- Al(CH3)Cl2 adsorbed on Al-terminated RuAl(100): detailed balance with unit sticking on RPBE//rev-vdW-DF2 (remark: the same calculation in rev-vdW-DF2 missed its lab check on binding energies) log10 k_des (s⁻¹) at 200 °C 4.1, log10 k_des (s⁻¹) at 300 °C 6.5, log10 k_des (s⁻¹) at 400 °C 8.1